First-principles data

We ran r²SCAN+D3(BJ) on Hf3Zr2S6Se4 [P3m1] and found that its calculated largest eigenvalue gap in the neighborhood of the Fermi level is 0.505 eV and its calculated E_LUMO − E_HOMO is 0.505 eV.

We ran r²SCAN+SOC on the (101) surface of Sc2Cu2Bi [P4/mbm] (5.0 Å film) and found that its N(E) within ~0.2 eV of EF is 0.877 states/eV per atom.

When neutral In_Ga (site 2 of 2) in InGa₃Al₂N₆ [C222, #21] (vs. pure elements, 24 atoms/cell) is calculated with DFT (PBEsol), the formation energy E_f is 1.55 eV.

When SrNiCuGa [R3m, #160] is calculated with BEEF-vdW, the N(E) within ~0.4 eV of EF is 0.557 states/eV per atom.